First-principles data

formula & system & functional & remark & segregation energy from an interstitial site in bulk Cu (negative if bound) (most stable site) [eV] \\
\hline
C solute atom in the Σ9 (221)/[1$\bar{1}$0] symmetric tilt GB of face-centred cubic Cu & one solute atom per 0.77 nm² & PBEsol & the same calculation in r2SCAN missed its lab check & -0.75 \\